Crystal & System & Method & Remark & Result \\
\hline
α-cristobalite SiO$_2$(101) slab with single (Q3) silanols at a coverage of 4.9 nm⁻² & Si atom (in C5H15N2Si; bonded to 2 N and C, and to O of the surface) of the adsorbed product of the step O-H* + SiMe2(NMe2)2 → O-SiMe(NMe2)2* + CH4, 0.61 nm⁻² coverage & r2SCAN+rVV10 & the product may have lower forms & shortest Si-N bond distance 1.70 Å; distance from Si to its farthest bonded N neighbor 1.75 Å; Si–C bond length 1.86 Å; d(Si–O_surf) 1.64 Å; perpendicular height above the outermost heavy atom of the adsorbate-free substrate 1.6 Å \\
bare W(110) slab & Si atom (in C5H15N2Si; bonded to 2 N and C, and to 2 W of the surface) of reacted SiMe2(NMe2)2 (split into C5H15N2Si (on W) and CH3 (on W)), 0.88 nm⁻² coverage & r2SCAN+rVV10 & other products may be lower & shortest Si-N bond distance 1.74 Å; distance from Si to its farthest bonded N neighbor 1.87 Å; Si–C bond length 1.91 Å; shortest adsorbate–surface Si–W distance 2.55 Å; d$_{max}$(Si–W) to the surface 2.85 Å; perpendicular height above the outermost heavy atom of the adsorbate-free substrate 2.3 Å \\
amorphous InGaZnO4 with 6.9 OH per nm² & Si atom (in C6H18N3Si; bonded to 3 N, and to O of the surface) of reacted SiH(NMe2)3 (split into C6H18N3Si (on O) and H (on Ga)), coverage 0.86 per nm² & r2SCAN+rVV10 & one small patch, and a learned potential made the glass; the surface is metastable, as it has a lower form; other products may be lower & shortest Si-N bond distance 1.70 Å; distance from Si to its farthest bonded N neighbor 1.76 Å; d(Si–O_surf) 1.65 Å; perpendicular height above the outermost heavy atom of the adsorbate-free substrate 1.1 Å \\
bare β-Si3N4(10-10) & surface Si atom (bonded to 3 N; 0.1 Å below the surface's top heavy atom; one of 3 alike) & r2SCAN+rVV10 & - & shortest Si-N bond distance 1.63 Å; distance from Si to its farthest bonded N neighbor 1.65 Å \\
hydroxylated anatase TiO$_2$ (001) facet with 4.7 singly coordinated OH groups per nm² & Si atom (in C6H19N2Si, which has no bond to the surface; bonded to 2 N and 2 C) of reacted SiMe2(NMe2)2 (turned into C6H19N2Si (with H from the slab, with no bond to the surface)), 0.78 nm⁻² coverage & r2SCAN+rVV10 & the real surface's full reconstruction is left out; other products may be lower & shortest Si-N bond distance 1.69 Å; distance from Si to its farthest bonded N neighbor 1.86 Å; shortest Si-C bond distance 1.85 Å; distance from Si to its farthest bonded C neighbor 1.86 Å; perpendicular height above the outermost heavy atom of the adsorbate-free substrate 3.2 Å \\
amorphous Al2O3 with 7.2 OH per nm² & Si atom (bonded to 2 N and 2 C) of intact adsorbed SiMe2(NMe2)2, coverage 0.90 per nm² & r2SCAN+rVV10 & one small patch, and a learned potential made the glass; the surface is metastable, as it has a lower form & shortest Si-N bond distance 1.76 Å; distance from Si to its farthest bonded N neighbor 1.83 Å; shortest Si-C bond distance 1.84 Å; distance from Si to its farthest bonded C neighbor 1.88 Å; perpendicular height above the outermost heavy atom of the adsorbate-free substrate 1.0 Å \\
fluorinated monoclinic HfO2(-111), with 18.3 F per nm² & Si atom (bonded to 2 N and 2 C) of intact adsorbed SiMe2(NMe2)2, coverage 0.76 per nm² & r2SCAN+rVV10 & the surface is metastable, as it has a lower form; a bond of the surface opens & shortest Si-N bond distance 1.78 Å; distance from Si to its farthest bonded N neighbor 1.81 Å; shortest Si-C bond distance 1.85 Å; distance from Si to its farthest bonded C neighbor 1.86 Å; perpendicular height above the outermost heavy atom of the adsorbate-free substrate 3.0 Å \\
bare Ir(111) & Si atom (in C6H18N3Si; bonded to 3 N, and to Ir of the surface) of reacted SiH(NMe2)3 (split into C6H18N3Si (on Ir) and H (on Ir)), coverage 0.98 per nm² & r2SCAN+rVV10 & other products may be lower & shortest Si-N bond distance 1.73 Å; distance from Si to its farthest bonded N neighbor 1.84 Å; d(Si–Ir_surf) 2.31 Å; perpendicular height above the outermost heavy atom of the adsorbate-free substrate 2.2 Å \\